Relaxed structures from a DFT study of Ir on Si's site at the Frank partial of interstitial type in Si (Fd-3m)

They can include metastable forms and reference structures, such as a clean host or a free molecule. Learned potentials proposed many of the starting structures, and made any amorphous part.

The defect in the dipole's cell (IrSi623, net moment 1 μB), relaxed in r2SCAN:
624
Lattice="20.0514 -20.3168 -0.0005 20.2121 20.3168 -0.0013 0 0 15.3992" pbc="T T T"
Si 25.357 -12.389 0.024
Si 18.647 -9.76 0.016
Si 20.896 -9.011 0.049
Si 14.132 -6.778 0.039
Si 25.556 6.786 0.039
Si 18.796 9.02 0.039
Si 25.572 9.178 -0.002
Si 21.043 9.771 0.017
Si 14.338 12.403 0.021
Si 25.372 -10.046 0.067
Si 27.658 -9.517 0.109
Si 27.655 -7.135 0.123
Si 20.921 -6.661 0.084
Si 29.919 -6.552 0.133
Si 23.2 -5.972 0.105
Si 16.367 -5.908 0.066
Si 23.243 -3.596 0.143
Si 16.382 -3.528 0.118
Si 11.799 -2.816 0.117
Si 18.66 -2.744 0.131
Si 21.032 2.747 0.129
Si 27.892 2.824 0.118
Si 23.31 3.529 0.117
Si 16.45 3.6 0.141
Si 23.322 5.91 0.065
Si 16.493 5.978 0.101
Si 9.778 6.562 0.135
Si 18.771 6.668 0.079
Si 12.042 7.144 0.122
Si 12.044 9.527 0.107
Si 14.326 10.058 0.061
Si 29.937 -4.154 0.177
Si 25.529 -2.885 0.169
Si 18.709 -0.371 0.194
Si 20.983 0.374 0.194
Si 14.165 2.888 0.169
Si 9.757 4.165 0.179
Si 25.518 -0.463 0.28
Si 14.176 0.463 0.28
Si 11.914 -0.299 0.425
Si 27.778 0.306 0.424
Si 8.3 -1.339 1.471
Si 31.39 1.351 1.47
Si 6.013 -1.134 1.596
Si 33.678 1.149 1.594
Si 19.749 -19.139 1.75
Si 35.848 -1.941 1.736
Si 33.737 -1.113 1.652
Si 5.954 1.127 1.655
Si 3.845 1.959 1.738
Si 37.813 1.983 1.729
Si 22.089 18.353 1.73
Si 19.944 19.166 1.748
Si 17.559 -15.992 1.833
Si 6.385 -4.767 1.838
Si 8.503 -3.635 1.837
Si 31.186 3.647 1.836
Si 33.304 4.781 1.836
Si 22.131 16.011 1.833
Si 24.116 -16.058 1.87
Si 19.753 -15.198 1.853
Si 13.074 -13.21 1.862
Si 26.442 -13.249 1.948
Si 19.75 -12.868 1.897
Si 15.258 -12.234 1.883
Si 21.985 -12.142 1.925
Si 15.265 -9.878 1.92
Si 10.792 -9.578 1.877
Si 10.851 -7.198 1.883
Si 33.332 -4.728 1.896
Si 35.627 -4.242 1.867
Si 6.361 4.742 1.9
Si 28.831 7.208 1.881
Si 22.191 9.03 1.945
Si 28.873 9.588 1.882
Si 24.418 9.888 1.921
Si 17.705 12.156 1.918
Si 24.428 12.246 1.884
Si 19.939 12.887 1.896
Si 26.611 13.223 1.863
Si 13.253 13.263 1.945
Si 19.936 15.218 1.851
Si 28.744 -10.437 2.034
Si 22.003 -9.807 1.977
Si 24.282 -9.181 1.995
Si 17.495 -9.023 1.957
Si 31.002 -7.488 2.042
Si 24.306 -6.818 2.027
Si 17.517 -6.664 1.991
Si 12.974 -6.036 1.966
Si 19.779 -5.888 2.014
Si 12.966 -3.6 2.033
Si 24.464 2.746 2.049
Si 26.723 3.606 2.033
Si 19.912 5.891 2.007
Si 26.711 6.044 1.967
Si 13.108 6.206 2.049
Si 22.173 6.668 1.987
Si 15.388 6.827 2.023
Si 8.695 7.499 2.044
Si 15.411 9.191 1.987
Si 17.685 9.82 1.961
Si 10.958 10.448 2.033
Si 26.587 -6.2 2.051
Si 26.623 -3.792 2.085
Si 19.811 -3.524 2.053
Si 28.901 -3.147 2.137
Si 15.229 -2.751 2.053
Si 22.099 -2.791 2.071
Si 22.123 -0.414 2.126
Si 17.569 0.415 2.127
Si 17.593 2.793 2.07
Si 10.792 3.156 2.137
Si 19.88 3.526 2.05
Si 13.071 3.798 2.084
Si 15.305 -0.351 2.18
Si 24.388 0.35 2.178
Si 28.814 -0.708 2.424
Si 10.878 0.717 2.425
Si 8.827 -0.069 3.334
Si 30.865 0.081 3.332
Si 5.035 -1.924 3.543
Si 34.653 1.94 3.541
Si 32.538 -1.584 3.572
Si 2.88 -1.153 3.646
Si 36.809 1.176 3.644
Si 7.155 1.597 3.574
Si 20.758 -18.329 3.681
Si 36.846 -1.138 3.661
Si 2.843 1.162 3.663
Si 18.931 18.359 3.677
Si 20.827 -15.982 3.78
Si 23.047 -15.257 3.799
Si 16.462 -15.227 3.763
Si 16.422 -12.906 3.806
Si 23.078 -12.945 3.846
Si 18.636 -12.099 3.825
Si 11.927 -10.239 3.803
Si 14.078 -9.169 3.828
Si 9.703 -6.543 3.799
Si 5.181 -4.214 3.753
Si 9.726 -4.152 3.785
Si 32.249 -3.869 3.818
Si 7.445 3.882 3.82
Si 29.961 4.162 3.784
Si 34.506 4.229 3.752
Si 29.978 6.552 3.797
Si 32.109 7.714 3.788
Si 25.573 9.178 3.849
Si 27.733 10.247 3.811
Si 21.049 12.113 3.824
Si 27.781 12.612 3.792
Si 23.261 12.921 3.806
Si 16.616 12.962 3.84
Si 23.225 15.243 3.764
Si 16.645 15.276 3.795
Si 18.861 16.016 3.772
Si 25.359 -12.389 3.874
Si 25.38 -10.046 3.912
Si 18.638 -9.764 3.902
Si 20.888 -9.014 3.912
Si 14.126 -6.78 3.889
Si 20.919 -6.664 3.937
Si 16.368 -5.925 3.926
Si 23.323 5.91 3.916
Si 18.771 6.669 3.929
Si 25.556 6.785 3.889
Si 18.797 9.02 3.889
Si 21.044 9.771 3.867
Si 14.323 10.058 3.909
Si 14.337 12.402 3.87
Si 27.664 -9.517 3.955
Si 27.656 -7.134 3.971
Si 29.92 -6.552 3.982
Si 23.198 -5.973 3.956
Si 29.937 -4.154 4.026
Si 23.242 -3.597 3.994
Si 16.384 -3.537 3.976
Si 25.528 -2.886 4.019
Si 11.798 -2.816 3.968
Si 18.659 -2.749 3.984
Si 18.708 -0.375 4.045
Si 20.982 0.372 4.044
Si 21.032 2.746 3.979
Si 27.891 2.823 3.968
Si 14.164 2.891 4.018
Si 23.31 3.529 3.967
Si 16.45 3.602 3.991
Si 9.758 4.165 4.027
Si 16.493 5.978 3.951
Si 9.778 6.563 3.984
Si 12.042 7.144 3.97
Si 12.04 9.527 3.954
Si 25.517 -0.464 4.13
Si 14.174 0.469 4.13
Si 11.914 -0.298 4.275
Si 27.777 0.306 4.274
Si 8.301 -1.339 5.321
Si 31.39 1.35 5.319
Si 6.013 -1.134 5.446
Si 33.677 1.15 5.445
Si 33.737 -1.112 5.502
Si 5.955 1.127 5.504
Si 19.749 -19.14 5.599
Si 35.847 -1.941 5.586
Si 3.846 1.96 5.588
Si 37.815 1.988 5.58
Si 22.089 18.353 5.58
Si 19.943 19.164 5.597
Si 24.118 -16.057 5.72
Si 17.559 -15.986 5.684
Si 19.748 -15.178 5.713
Si 13.065 -13.214 5.71
Si 15.242 -12.237 5.729
Si 10.796 -9.578 5.734
Si 10.85 -7.198 5.734
Si 6.384 -4.767 5.688
Si 33.332 -4.728 5.746
Si 35.627 -4.242 5.717
Si 8.503 -3.635 5.687
Si 31.183 3.646 5.686
Si 6.363 4.742 5.749
Si 33.3 4.778 5.685
Si 28.832 7.209 5.733
Si 28.876 9.588 5.736
Si 24.428 12.246 5.734
Si 19.939 12.886 5.745
Si 26.611 13.223 5.713
Si 19.937 15.218 5.702
Si 22.131 16.011 5.683
Si 26.445 -13.249 5.797
Si 19.745 -12.834 5.758
Si 21.99 -12.137 5.775
Si 15.211 -9.884 5.752
Si 22.022 -9.807 5.823
Si 24.3 -9.179 5.841
Si 12.972 -6.035 5.818
Si 26.712 6.044 5.818
Si 22.174 6.668 5.837
Si 22.191 9.031 5.795
Si 15.41 9.191 5.836
Si 17.684 9.82 5.811
Si 24.418 9.888 5.772
Si 17.705 12.156 5.768
Si 13.253 13.263 5.794
Si 28.745 -10.438 5.883
Si 17.433 -9.077 5.854
Si 31.002 -7.488 5.892
Si 24.311 -6.818 5.876
Si 17.519 -6.69 5.862
Si 26.591 -6.198 5.9
Si 19.778 -5.902 5.87
Si 26.625 -3.791 5.934
Si 12.964 -3.599 5.883
Si 19.81 -3.534 5.905
Si 22.097 -2.794 5.922
Si 15.226 -2.742 5.9
Si 24.464 2.746 5.899
Si 17.593 2.795 5.919
Si 19.88 3.527 5.9
Si 26.723 3.606 5.883
Si 13.07 3.799 5.934
Si 19.912 5.891 5.857
Si 13.108 6.207 5.899
Si 15.387 6.827 5.872
Si 8.697 7.499 5.894
Si 10.959 10.448 5.883
Si 28.903 -3.146 5.986
Si 22.122 -0.416 5.976
Si 15.303 -0.346 6.027
Si 24.388 0.349 6.028
Si 17.569 0.417 5.976
Si 10.792 3.156 5.987
Si 28.814 -0.707 6.274
Si 10.878 0.717 6.275
Si 8.827 -0.069 7.184
Si 30.865 0.081 7.183
Si 5.035 -1.924 7.393
Si 32.538 -1.584 7.422
Si 7.155 1.598 7.424
Si 34.654 1.945 7.39
Si 20.759 -18.331 7.527
Si 2.881 -1.153 7.495
Si 36.846 -1.137 7.51
Si 2.845 1.161 7.512
Si 36.809 1.177 7.493
Si 18.931 18.36 7.526
Si 20.831 -15.987 7.623
Si 23.05 -15.256 7.648
Si 16.464 -15.216 7.611
Si 16.423 -12.887 7.649
Si 9.703 -6.543 7.65
Si 5.181 -4.214 7.603
Si 9.725 -4.152 7.635
Si 29.961 4.164 7.634
Si 34.508 4.235 7.601
Si 29.98 6.554 7.648
Si 32.113 7.717 7.641
Si 27.78 12.612 7.643
Si 23.225 15.244 7.613
Si 16.645 15.276 7.645
Si 18.861 16.017 7.622
Si 23.082 -12.944 7.694
Si 25.362 -12.389 7.724
Si 18.609 -11.984 7.672
Si 11.937 -10.236 7.663
Ir 18.722 -9.694 7.669
Si 14.093 -9.168 7.696
Si 14.127 -6.777 7.739
Si 32.249 -3.869 7.667
Si 7.446 3.883 7.67
Si 25.557 6.785 7.74
Si 18.796 9.02 7.738
Si 25.574 9.178 7.7
Si 21.044 9.771 7.716
Si 27.733 10.247 7.663
Si 21.049 12.113 7.674
Si 14.337 12.402 7.72
Si 23.261 12.921 7.655
Si 16.615 12.962 7.69
Si 25.384 -10.046 7.765
Si 27.667 -9.517 7.806
Si 20.963 -9.023 7.794
Si 27.657 -7.134 7.822
Si 20.93 -6.665 7.789
Si 29.92 -6.551 7.833
Si 23.211 -5.971 7.805
Si 16.362 -5.902 7.767
Si 23.247 -3.594 7.843
Si 16.379 -3.524 7.818
Si 11.797 -2.815 7.818
Si 18.658 -2.746 7.831
Si 21.032 2.747 7.829
Si 27.892 2.825 7.818
Si 23.31 3.529 7.817
Si 16.45 3.602 7.841
Si 23.323 5.91 7.765
Si 16.493 5.979 7.801
Si 9.778 6.563 7.834
Si 18.771 6.669 7.779
Si 12.042 7.144 7.821
Si 12.04 9.527 7.804
Si 14.323 10.058 7.759
Si 29.938 -4.154 7.876
Si 25.533 -2.884 7.869
Si 18.708 -0.372 7.893
Si 20.983 0.374 7.893
Si 14.164 2.891 7.868
Si 9.758 4.165 7.878
Si 25.519 -0.462 7.98
Si 14.174 0.469 7.98
Si 11.914 -0.298 8.125
Si 27.779 0.307 8.124
Si 8.3 -1.339 9.171
Si 31.391 1.352 9.169
Si 6.013 -1.134 9.296
Si 33.678 1.151 9.293
Si 19.748 -19.139 9.446
Si 35.848 -1.941 9.435
Si 33.738 -1.111 9.351
Si 5.955 1.128 9.354
Si 3.846 1.96 9.437
Si 37.815 1.992 9.426
Si 22.089 18.354 9.429
Si 19.943 19.165 9.446
Si 17.56 -15.981 9.529
Si 19.748 -15.17 9.538
Si 17.522 -9.066 9.543
Si 6.384 -4.767 9.538
Si 8.503 -3.635 9.537
Si 31.186 3.647 9.535
Si 33.303 4.781 9.535
Si 22.13 16.011 9.532
Si 24.119 -16.057 9.57
Si 13.072 -13.211 9.562
Si 26.445 -13.249 9.648
Si 19.747 -12.823 9.579
Si 15.253 -12.233 9.58
Si 21.995 -12.135 9.621
Si 15.27 -9.88 9.602
Si 10.798 -9.577 9.588
Si 10.851 -7.198 9.585
Si 33.332 -4.728 9.596
Si 35.627 -4.241 9.566
Si 6.363 4.742 9.599
Si 28.833 7.209 9.584
Si 22.191 9.031 9.645
Si 28.878 9.588 9.588
Si 24.418 9.888 9.622
Si 17.705 12.156 9.618
Si 24.428 12.246 9.584
Si 19.938 12.886 9.595
Si 26.611 13.224 9.563
Si 13.253 13.263 9.645
Si 19.936 15.218 9.551
Si 28.746 -10.437 9.736
Si 22.071 -9.806 9.697
Si 24.334 -9.178 9.709
Si 31.002 -7.488 9.742
Si 24.317 -6.816 9.728
Si 17.531 -6.684 9.662
Si 12.973 -6.035 9.667
Si 19.785 -5.888 9.707
Si 12.965 -3.598 9.734
Si 15.226 -2.742 9.75
Si 24.464 2.747 9.749
Si 19.88 3.527 9.749
Si 26.724 3.607 9.733
Si 19.912 5.892 9.707
Si 26.713 6.044 9.668
Si 13.107 6.208 9.749
Si 22.173 6.668 9.687
Si 15.387 6.827 9.722
Si 8.697 7.499 9.745
Si 15.409 9.191 9.686
Si 17.684 9.82 9.66
Si 10.959 10.448 9.734
Si 26.595 -6.196 9.751
Si 26.628 -3.789 9.785
Si 19.813 -3.524 9.751
Si 28.905 -3.144 9.836
Si 22.101 -2.79 9.77
Si 22.124 -0.413 9.825
Si 17.569 0.417 9.825
Si 17.593 2.795 9.768
Si 10.792 3.156 9.837
Si 13.07 3.799 9.784
Si 15.303 -0.345 9.878
Si 24.389 0.351 9.877
Si 28.816 -0.706 10.124
Si 10.878 0.718 10.125
Si 8.826 -0.069 11.034
Si 30.866 0.083 11.032
Si 5.034 -1.923 11.243
Si 34.654 1.942 11.24
Si 32.539 -1.582 11.271
Si 2.88 -1.151 11.345
Si 36.81 1.178 11.34
Si 7.155 1.597 11.274
Si 20.758 -18.325 11.372
Si 36.846 -1.136 11.358
Si 2.842 1.163 11.361
Si 18.932 18.36 11.376
Si 20.826 -15.978 11.463
Si 23.048 -15.257 11.497
Si 16.464 -15.223 11.462
Si 16.428 -12.902 11.5
Si 23.081 -12.945 11.543
Si 18.642 -12.094 11.522
Si 11.952 -10.237 11.509
Si 18.655 -9.757 11.525
Si 14.116 -9.17 11.542
Si 9.704 -6.543 11.5
Si 5.18 -4.213 11.453
Si 9.726 -4.152 11.486
Si 32.25 -3.868 11.517
Si 7.445 3.883 11.521
Si 29.963 4.163 11.484
Si 34.509 4.232 11.45
Si 29.982 6.554 11.498
Si 32.116 7.717 11.491
Si 27.734 10.247 11.514
Si 21.049 12.113 11.524
Si 27.781 12.612 11.493
Si 23.261 12.922 11.505
Si 16.615 12.962 11.54
Si 23.225 15.244 11.463
Si 16.645 15.276 11.495
Si 18.861 16.017 11.472
Si 25.362 -12.389 11.574
Si 25.4 -10.047 11.629
Si 20.905 -9.01 11.591
Si 14.133 -6.78 11.584
Si 20.925 -6.66 11.631
Si 16.373 -5.923 11.604
Si 23.323 5.91 11.615
Si 18.771 6.669 11.629
Si 25.557 6.786 11.59
Si 18.796 9.02 11.588
Si 25.574 9.178 11.55
Si 21.043 9.772 11.566
Si 14.323 10.058 11.61
Si 14.337 12.402 11.57
Si 27.677 -9.517 11.665
Si 27.659 -7.134 11.673
Si 29.922 -6.55 11.683
Si 23.204 -5.97 11.654
Si 29.938 -4.153 11.727
Si 23.245 -3.595 11.692
Si 16.386 -3.535 11.659
Si 25.531 -2.884 11.719
Si 11.798 -2.815 11.668
Si 18.66 -2.745 11.678
Si 18.708 -0.371 11.742
Si 20.983 0.374 11.743
Si 21.032 2.747 11.678
Si 27.892 2.825 11.668
Si 14.164 2.892 11.719
Si 23.31 3.529 11.667
Si 16.45 3.602 11.691
Si 9.758 4.165 11.728
Si 16.493 5.978 11.65
Si 9.778 6.563 11.685
Si 12.042 7.144 11.671
Si 12.04 9.527 11.656
Si 25.519 -0.463 11.83
Si 14.174 0.469 11.83
Si 11.914 -0.298 11.975
Si 27.778 0.307 11.974
Si 8.3 -1.339 13.021
Si 31.391 1.353 13.019
Si 6.013 -1.134 13.146
Si 33.678 1.15 13.143
Si 33.738 -1.112 13.201
Si 5.954 1.127 13.203
Si 19.75 -19.137 13.294
Si 35.848 -1.941 13.284
Si 3.845 1.959 13.287
Si 37.813 1.985 13.278
Si 22.089 18.353 13.279
Si 19.944 19.167 13.295
Si 24.117 -16.058 13.42
Si 17.56 -15.99 13.381
Si 19.754 -15.196 13.401
Si 13.077 -13.209 13.412
Si 19.752 -12.866 13.444
Si 15.261 -12.233 13.43
Si 10.807 -9.577 13.434
Si 10.854 -7.199 13.433
Si 6.384 -4.767 13.387
Si 33.332 -4.727 13.446
Si 35.627 -4.241 13.416
Si 8.502 -3.635 13.387
Si 31.187 3.648 13.385
Si 6.362 4.742 13.449
Si 33.305 4.782 13.385
Si 28.834 7.209 13.433
Si 28.882 9.588 13.435
Si 24.427 12.246 13.434
Si 19.938 12.886 13.445
Si 26.61 13.224 13.412
Si 19.936 15.218 13.401
Si 22.13 16.011 13.382
Si 26.443 -13.25 13.498
Si 21.988 -12.141 13.47
Si 15.273 -9.877 13.463
Si 22.01 -9.806 13.518
Si 24.288 -9.18 13.543
Si 17.503 -9.022 13.476
Si 17.52 -6.663 13.533
Si 12.977 -6.038 13.515
Si 26.713 6.045 13.517
Si 22.173 6.668 13.536
Si 22.189 9.031 13.494
Si 15.41 9.191 13.536
Si 17.684 9.82 13.51
Si 24.416 9.888 13.471
Si 17.705 12.156 13.468
Si 13.254 13.263 13.495
Si 28.751 -10.438 13.592
Si 31.003 -7.488 13.593
Si 24.309 -6.817 13.576
Si 26.589 -6.198 13.6
Si 19.782 -5.886 13.559
Si 26.625 -3.791 13.634
Si 12.967 -3.601 13.581
Si 19.812 -3.522 13.601
Si 22.1 -2.79 13.62
Si 15.23 -2.75 13.595
Si 24.464 2.747 13.599
Si 17.593 2.794 13.618
Si 19.88 3.527 13.599
Si 26.724 3.607 13.583
Si 13.07 3.798 13.635
Si 19.912 5.891 13.557
Si 13.108 6.207 13.6
Si 15.387 6.827 13.573
Si 8.696 7.499 13.595
Si 10.963 10.448 13.587
Si 28.902 -3.146 13.686
Si 15.305 -0.351 13.724
Si 22.123 -0.413 13.675
Si 17.569 0.417 13.675
Si 24.389 0.351 13.727
Si 10.792 3.156 13.687
Si 28.815 -0.707 13.974
Si 10.878 0.717 13.975
Si 8.826 -0.069 14.884
Si 30.865 0.082 14.882
Si 5.036 -1.925 15.093
Si 32.538 -1.584 15.121
Si 7.154 1.597 15.123
Si 34.654 1.941 15.091
Si 20.76 -18.337 15.226
Si 2.882 -1.155 15.195
Si 36.846 -1.139 15.209
Si 2.845 1.158 15.212
Si 36.809 1.174 15.192
Si 18.933 18.362 15.225
Si 20.831 -15.995 15.322
Si 23.047 -15.258 15.347
Si 16.464 -15.226 15.312
Si 9.705 -6.542 15.347
Si 5.181 -4.215 15.303
Si 9.726 -4.152 15.334
Si 29.963 4.163 15.333
Si 34.508 4.23 15.301
Si 29.982 6.554 15.347
Si 32.117 7.716 15.34
Si 27.781 12.613 15.341
Si 23.225 15.244 15.313
Si 16.646 15.277 15.345
Si 18.862 16.018 15.321
Si 16.427 -12.905 15.353
Si 23.077 -12.944 15.394
Si 18.64 -12.098 15.373
Si 11.951 -10.236 15.36
Si 14.116 -9.169 15.393
Si 32.248 -3.869 15.367
Si 7.444 3.882 15.371
Si 27.731 10.248 15.358
Si 21.049 12.113 15.374
Si 23.261 12.921 15.355
Si 16.616 12.963 15.39
